Simulation summary

Q: What does PBE+D3(BJ) give for the (001) surface of rock-salt InAs [Fm-3m] (11.3 Å film) (remark: doubtful: it includes the strain energy of another functional's geometry)?
A: The surface energy per unit area is 0.6 J/m2.
Measurements on InAs (F-43m) find a surface energy of 0.43 J/m² (single crystal, (110) face, indentation).

Task: estimate the DFT-PBEsol result for the tetragonal PtNi3Al4(110) surface [P4/mmm] (6.1 Å thick).
Answer: surface energy per unit area 1.6 J/m2

Task: estimate the DFT-PBE result for the (100) surface of BaTa2O6 [Pbam] (6.1 Å film).
Answer: surface energy per unit area 0.8 J/m2

Q: What does DFT-PBEsol give for the tetragonal Au3Cu(110) surface [P4/mmm] (8.1 Å thick)?
A: The surface energy per unit area is 1.3 J/m2.

Q: What does DFT-r2SCAN give for the trigonal ordered W0.5Mo0.5N(11-20) surface [P3m1] (7.2 Å thick) (remark: doubtful: it includes the strain energy of another functional's geometry)?
A: The surface energy per unit area is 1.3 J/m2.

Task: estimate the DFT-r2SCAN result for the ferroelectric LiTaO3(11-20) surface [R3c] (7.7 Å thick).
Answer: surface energy per unit area 1.5 J/m2

Q: What does SevenNet-l3i5 (machine-learned potential) give for the tetragonal Sc3InAlN5(110) surface [I4mm] (4.4 Å thick)?
A: The surface energy per unit area is 0.8 J/m2.

Task: estimate the vdW-DF-cx result for the (100) surface of Ir2NiSi6 [I4/mmm] (5.9 Å film) (remark: doubtful: it includes the strain energy of another functional's geometry).
Answer: surface energy per unit area 1.8 J/m2

Q: What does DFT-r2SCAN give for the AuCd-type MoIr(110) surface (10.6 Å thick) (remark: doubtful: it includes the strain energy of another functional's geometry)?
A: The surface energy per unit area is 3.2 J/m2.

Task: estimate the DFT-PBE result for the orthorhombic Pb3SSeTe(010) surface [Imm2] (12.6 Å thick).
Answer: surface energy per unit area 0.1 J/m2

Task: estimate the DFT-PBEsol result for the orthorhombic Nb2GeS(010) surface [Imm2] (3.5 Å thick).
Answer: surface energy per unit area 2.1 J/m2

Task: estimate the DFT (LDA) result for the orthorhombic FeB(001) surface [Pnma] (4.0 Å thick) (remark: doubtful: it includes the strain energy of another functional's geometry).
Answer: surface energy per unit area 3.4 J/m2

Task: estimate the DFT-r2SCAN result for the 3R-CaSi2(10-11) surface (19.4 Å thick) (remark: doubtful: it includes the strain energy of another functional's geometry).
Answer: surface energy per unit area 1.0 J/m2

Task: estimate the DFT-PBE result for the tetragonal WGeSi(100) surface [I4mm] (4.9 Å thick).
Answer: surface energy per unit area 2.1 J/m2

Q: What does DFT-PBE give for the trigonal TiMoC(11-20) surface [P3m1] (7.5 Å thick)?
A: The surface energy per unit area is 2.9 J/m2.

Task: estimate the DFT-PBE result for the rhombohedral RhPt(10-10) surface [R-3m] (5.5 Å thick).
Answer: surface energy per unit area 2.2 J/m2

Task: estimate the DFT-PBE result for the orthorhombic WFeCo2P2(100) surface [Pmn21] (5.4 Å thick) (remark: doubtful: it includes the strain energy of another functional's geometry).
Answer: surface energy per unit area 2.4 J/m2

Q: What does PET-OMat-S (machine-learned potential) give for the tetragonal CoNi2Cu(110) surface [P4mm] (3.5 Å thick)?
A: The surface energy per unit area is 2.2 J/m2.

Q: What does DFT-PBEsol give for the trigonal CrHf2CN2(11-20) surface [P3m1] (4.8 Å thick)?
A: The surface energy per unit area is 3.2 J/m2.

Task: estimate the DFT-r2SCAN result for the (11-20) surface of AgCu [P3m1] (6.9 Å film) (remark: doubtful: it includes the strain energy of another functional's geometry).
Answer: surface energy per unit area 1.1 J/m2

Task: estimate the DFT-r2SCAN result for the trigonal CoAgCu(11-20) surface [P3m1] (5.3 Å thick) (remark: not the ground state; doubtful: it includes the strain energy of another functional's geometry).
Answer: surface energy per unit area 1.4 J/m2

Task: estimate the DFT-r2SCAN result for the (001) surface of Ti2NbN3 [I4/mmm] (19.2 Å film) (remark: doubtful: it includes the strain energy of another functional's geometry).
Answer: surface energy per unit area 1.5 J/m2

Task: estimate the MACE-MPA-0 (machine-learned potential) result for the (001) surface of Au [Fm-3m] (8.3 Å film).
Answer: surface energy per unit area 0.9 J/m2
When Au (fcc, Fm-3m) is measured, the mean surface energy is 1.4 J/m² (solid surface tension).

Q: What does PET-OMAD-S (machine-learned potential) give for the hexagonal Ti2NCl(11-20) surface [P-6m2] (9.0 Å thick)?
A: The surface energy per unit area is 1.1 J/m2.